Calculated properties

clean Cu(111), C atom (in C5H5Mg; bonded to H, 2 C and Mg; one of 5 alike) of reacted MgCp2 (split into C5H5Mg (on Cu) and C5H5 (on Cu)), coverage 1.14 per nm² | r2SCAN ΔSCF on r2SCAN+rVV10 geometries (remark: not checked against measurements; other products may be lower; a charge-transfer final state, so the main line may lie higher) | core-level C 1s binding-energy shift (relative to C bonded to H, 2 C and Mg in gaseous MgCp2, after adding the adsorbate-free surface's work function): -0.57 eV | final-state (screening) part of the C 1s shift (relative to C bonded to H, 2 C and Mg in gaseous MgCp2, after adding the adsorbate-free surface's work function): -1.49 eV
clean Mo(110), trimethylindium adsorbed, 1.12 nm² cell | optB88-vdW//r2SCAN+rVV10 (remark: not checked against measurements) | molecular adsorption energy (negative if bound): -0.58 eV
O-deficient orthorhombic Pca2_1 Hf$_{0.25}$Zr$_{0.75}$O$_2$ with uncompensated vacancies on 1.56% of the O sites, stress-free, one quasi-random Zr24Hf8O63 cell, uniform polarization reversal with the polar and spacer layers swapping roles | r2SCAN+rVV10 | volume per cation site (at the transition state): 33.72 Å³ | calculated band gap (at the transition state): 1.6 eV
TaN(10$\bar{1}$1) surface reaction CH$_3$CH$_2$CH* → CH$_3$CH$_2$C* + H* (ε phase, N-terminated slab) | harmonic transition-state theory on optB88-vdW//rev-vdW-DF2 (remark: the same calculation in rev-vdW-DF2 missed its lab check on barriers) | log10 of the forward rate constant in s⁻¹ (200 °C): 9.7 | log10 of the forward rate constant in s⁻¹ (300 °C): 10.2 | log10 of the forward rate constant in s⁻¹ (400 °C): 10.6 | log10 of the backward rate constant in s⁻¹ (300 °C, per site at unit coverages): 3.2
second intermediate in the aqueous cleavage of the Si-O bond of Si(OSiH3)(OH)2-OSiH3 (a cluster model of SiO2) by HF with H3O⁺, 3 further explicit waters, etchant at 1 mol/L, its parts already together, associative path; at this point: adduct | B3LYP-D4/C-PCM | Si-O distance (bond to the leaving group): 1.662 Å | Si-F distance (new bond): 1.731 Å | angle between the new bond and the bond to the leaving group: 91 degrees
Cr-doped monoclinic ZrO$_2$ (P21/c) with Cr on 6.25% of cation sites and charge-compensating vacancies on 1.56% of O sites, stress-free, one quasi-random Zr30Cr2O63 cell | r2SCAN+rVV10 | effective coordination number of Cr: 5.3 | mean bond length of Cr: 1.998 Å | effective coordination number of Zr: 6.6 | mean bond length of Zr: 2.136 Å | effective coordination number of O: 3.4 | mean bond length of O: 2.129 Å
the reaction Al(N(CH3)2)3Br* → Al(N(CH3)2)3* + Br* on Al/Sc-terminated Al3Sc(111) | rev-vdW-DF2 (remark: this method missed its lab check) | activation barrier from the adsorbed reactant: 0.56 eV
Ti6Ge5 (Ibam), r2SCAN structure, axes c < a < b | HSE06 + Boltzmann transport with a constant mean free path (remark: the same calculation in r2SCAN missed its lab check; the mean Hall coefficient's sign depends on the scattering that is assumed; so anisotropic that a polycrystal's value can lie far from the mean) | ordinary weak-field Hall coefficient at 295 K (negative if electron-like) (field along a): 1.51 ×10⁻¹⁰ m³/C | ordinary weak-field Hall coefficient at 295 K (negative if electron-like) (field along b): 1.74 ×10⁻¹⁰ m³/C | ordinary weak-field Hall coefficient at 295 K (negative if electron-like) (field along c): -8.44 ×10⁻¹⁰ m³/C | ordinary weak-field Hall coefficient at 295 K (negative if electron-like) (averaged over directions): -1.73 ×10⁻¹⁰ m³/C
adsorbate-free Si(001)-(2×1), reaction H2O(g) → OH* + H* (dissociative adsorption) at the two atoms of one dimer (bare Si and bare Si), 2.36 nm² cell | transition-state theory on HSE06-D3(BJ)//r2SCAN+rVV10 (remark: r2SCAN+rVV10 missed its lab check on barriers) | log10 of the rate of crossing the barrier in s⁻¹ (from the gas at 1 Torr, per free site, 600 °C): 4.9 | log10 of the rate of crossing the barrier in s⁻¹ (from the gas at 1 Torr, per free site, 800 °C): 4.4 | log10 of the rate of crossing the barrier in s⁻¹ (from the gas at 1 Torr, per free site, 1000 °C): 4.2 | log10 of the rate constant of crossing the barrier in s⁻¹ (from the adsorbed state, 400 °C): 10.2 | log10 of the rate constant of crossing the barrier in s⁻¹ (from the adsorbed state, 600 °C): 10.7 | log10 of the rate constant of crossing the barrier in s⁻¹ (from the adsorbed state, 800 °C): 11.1
bixbyite indium oxide, interstitial Mo atom | r²SCAN (remark: the spin is unsure; a lower state may be missing) | unpaired electrons (charge +6): 0.0 | unpaired electrons (charge +5): 1 | unpaired electrons (charge +4): 2 | unpaired electrons (charge +3): 3
amorphous In-Zn oxide (In:Zn = 1:2), O atom (bonded to 1 In and 3 Zn; 2.64 Å from the defect) at an O vacancy holding two H (charge 0; as two H on metals; the missing O was bonded to 4 In; nearest metals In at 2.3 Å, In at 2.6 Å, In at 2.6 Å, In at 2.8 Å and Zn at 3.0 Å) | r²SCAN (remark: not checked against measurements; a learned potential made the glass; with the core hole its sign may differ) | initial-state O 1s binding-energy shift (relative to its element's mean in the defect-free film): 0.03 eV | initial-state O 1s binding-energy shift (relative to the same atom without the defect): -0.24 eV
gaseous CH2(SiCl3)2, name: bis(trichlorosilyl)methane | ωB97M-V//ωB97X-D3(BJ) | Cl 3p share of the orbital emptied by vertical ionization: 61 % | C 2p share of the orbital emptied by vertical ionization: 33 % | root-mean-square radius of the orbital emptied by vertical ionization: 2.6 Å